{"compound": "ZnGa₅O₈", "space_group": "I4̄m2, #119", "system": "neutral vacancy on the gallium sublattice (6-fold site), 28 atoms per supercell", "method": "HSE06", "density of states within about 0.4 eV of the Fermi energy [states/eV per atom]": 0.248}
{"compound": "La₂Pt₂Ge₃", "space_group": "P2₁/m, #11", "system": "substitutional potassium on the lanthanum site (9-fold site), site fraction 1/8", "method": "rev-vdW-DF2", "density of states within about 0.4 eV of the Fermi energy [states/eV per atom]": 0.412}
{"compound": "MgAuBiTe₃", "space_group": "P2₁/m, #11", "method": "LDA", "density of states within about 0.4 eV of the Fermi energy [states/eV per atom]": 0.252}
{"compound": "Hf₃CuGa₃", "space_group": "C2/m, #12", "system": "substitutional tantalum on the hafnium site (9-fold site), 16.7% Ta doping", "method": "r2SCAN", "density of states within about 0.4 eV of the Fermi energy [states/eV per atom]": 0.500}
{"compound": "MgY₂Pd₃Al₄", "space_group": "P4̄m2, #115", "method": "MS-PBEl", "density of states within about 0.4 eV of the Fermi energy [states/eV per atom]": 0.564}
{"compound": "CsUCuS₃", "space_group": "Cmcm, #63", "method": "r2SCAN", "density of states within about 0.4 eV of the Fermi energy [states/eV per atom]": 0.322, "spin polarization near E_F [%]": 99.99, "largest atomic spin magnetic moment [μ_B]": 1.935}
{"compound": "Pt9ZnSn2", "space_group": "P4/mmm", "system": "neutral Sn-on-Pt antisite (site 4 of 4), 24-atom cell", "method": "r2SCAN+SOC", "density of states within about 0.4 eV of the Fermi energy [states/eV per atom]": 0.296}
{"compound": "MgZrRh", "space_group": "Pnma, #62", "method": "r2SCAN-L", "density of states within about 0.4 eV of the Fermi energy [states/eV per atom]": 0.627}
{"compound": "Ti₂WMoTe₈", "space_group": "Pmm2, #25", "system": "neutral vacancy on the tellurium sublattice (next to 1 Mo and 2 Ti), 24 atoms per supercell", "method": "r2SCAN+rVV10", "density of states within about 0.4 eV of the Fermi energy [states/eV per atom]": 0.503}
{"compound": "Hf₂Ti₆C₅", "space_group": "Cm, #8", "system": "neutral vacancy on the hafnium sublattice (3-fold site), 26 atoms per supercell", "method": "LDA", "density of states within about 0.4 eV of the Fermi energy [states/eV per atom]": 0.631}
{"compound": "Ni7Au2", "space_group": "P-31m", "system": "Pt substituting for Ni (next to 6 Au and 6 Ni), 1 in 21", "method": "OFR2", "density of states within about 0.4 eV of the Fermi energy [states/eV per atom]": 1.299, "spin polarization near E_F [%]": -66.17, "largest atomic spin magnetic moment [μ_B]": 0.680}
{"compound": "MnNi₃Te₂Se₂", "space_group": "Cmm2, #35", "method": "PBEsol", "density of states within about 0.4 eV of the Fermi energy [states/eV per atom]": 0.671}
{"compound": "NiSiP₂", "space_group": "P4̄m2, #115", "system": "neutral phosphorus on the nickel site, 32 atoms per supercell", "method": "PBEsol", "density of states within about 0.4 eV of the Fermi energy [states/eV per atom]": 0.330}
{"compound": "V2PdCu", "space_group": "P4/mmm", "system": "neutral V vacancy, 32-atom cell", "method": "PBEsol", "density of states within about 0.4 eV of the Fermi energy [states/eV per atom]": 1.008}
{"compound": "BaSrMg2Si2", "space_group": "P4mm", "method": "r2SCAN", "density of states within about 0.4 eV of the Fermi energy [states/eV per atom]": 0.096}
{"compound": "CrRh₄Ga₃", "space_group": "R3̄m, #166", "method": "PBEsol", "density of states within about 0.4 eV of the Fermi energy [states/eV per atom]": 0.551, "spin polarization near E_F [%]": 56.76, "largest atomic spin magnetic moment [μ_B]": 2.777}
{"compound": "UV2", "space_group": "Fd-3m", "system": "La substituting for U, 1 in 8", "method": "PBEsol", "density of states within about 0.4 eV of the Fermi energy [states/eV per atom]": 1.777}
{"compound": "Ni₂B", "space_group": "I4/mcm, #140", "method": "LDA", "density of states within about 0.4 eV of the Fermi energy [states/eV per atom]": 0.647}
{"compound": "WRh₃", "space_group": "P6₃/mmc, #194", "system": "substitutional vanadium on the tungsten site, site fraction 1/6", "method": "r2SCAN+rVV10", "density of states within about 0.4 eV of the Fermi energy [states/eV per atom]": 0.677}
{"compound": "NbMoAlC", "space_group": "P6₃mc, #186", "system": "substitutional chromium on the molybdenum site, site fraction 1/8", "method": "HSE06", "density of states within about 0.4 eV of the Fermi energy [states/eV per atom]": 0.354}
{"compound": "Ca₂Ir₃ZnGa₄", "space_group": "P4̄m2, #115", "system": "substitutional mercury on the gallium site (site 2 of 3), site fraction 1/16", "method": "PBEsol", "density of states within about 0.4 eV of the Fermi energy [states/eV per atom]": 0.448}
{"compound": "RhMn2NiSe8", "space_group": "C2/m", "method": "PBEsol", "remark": "not the ground state", "density of states within about 0.4 eV of the Fermi energy [states/eV per atom]": 0.486, "spin polarization near E_F [%]": -2.87, "largest atomic spin magnetic moment [μ_B]": 3.246}
{"compound": "Sr₂Pd₃AuGa₄", "space_group": "P4̄m2, #115", "method": "r2SCAN", "density of states within about 0.4 eV of the Fermi energy [states/eV per atom]": 0.472}
{"compound": "YbNi₂Si₂", "space_group": "I4/mmm, #139", "system": "substitutional cobalt on the nickel site, site fraction 1/10", "method": "HSE06", "remark": "doubtful", "density of states within about 0.4 eV of the Fermi energy [states/eV per atom]": 0.520}
{"compound": "La₃Rh₉B₂Ge", "space_group": "P3̄m1, #164", "method": "HSE06", "density of states within about 0.4 eV of the Fermi energy [states/eV per atom]": 0.435}
{"compound": "Rh₈PbGe₅Si₂", "space_group": "Pm, #6", "system": "large pair separation", "method": "LAK", "density of states within about 0.4 eV of the Fermi energy [states/eV per atom]": 0.424}
{"compound": "La₂NiCuGe₂", "space_group": "P6̄m2, #187", "method": "SOGGA", "density of states within about 0.4 eV of the Fermi energy [states/eV per atom]": 0.750}
{"compound": "ZrW₆B₇", "space_group": "P1̄, #2", "system": "near pair", "method": "r2SCAN+SOC", "density of states within about 0.4 eV of the Fermi energy [states/eV per atom]": 0.344}
{"compound": "TiNbMo₂Al₁₂", "space_group": "I4/mmm, #139", "system": "neutral niobium on the aluminum site (next to 8 Al, 2 Mo, 1 Nb and 1 Ti), 32 atoms per supercell", "method": "mBEEF", "density of states within about 0.4 eV of the Fermi energy [states/eV per atom]": 0.366}
{"compound": "YCu₂O₄", "space_group": "C2/c, #15", "system": "substitutional cadmium on the copper site, site fraction 1/8", "method": "HSE06", "density of states within about 0.4 eV of the Fermi energy [states/eV per atom]": 0.000, "total magnetic moment per cell [μ_B]": 3, "largest atomic spin magnetic moment [μ_B]": 0.709}
{"compound": "Pt3Cu2", "space_group": "P4/m", "system": "neutral Pt vacancy (next to 6 Cu and 6 Pt), 30-atom cell", "method": "TM", "density of states within about 0.4 eV of the Fermi energy [states/eV per atom]": 0.908}
{"compound": "Ca₂ZnGa₄Al₃", "space_group": "P4̄m2, #115", "system": "neutral vacancy on the calcium sublattice, 30 atoms per supercell", "method": "r2SCAN", "density of states within about 0.4 eV of the Fermi energy [states/eV per atom]": 0.241}